| crystal | case | method | remark | segregation energy from a substitutional site in bulk Mo (negative if bound) [eV] |
|---|---|---|---|---|
| titanium at the Σ11 (113)[1-10] symmetric tilt boundary of body-centered cubic Mo | solute on the Mo site 3.1 Å away from the interface plane, boundary area of 0.99 nm² per solute atom | r2SCAN meta-GGA | this method missed its lab check | 0.13 |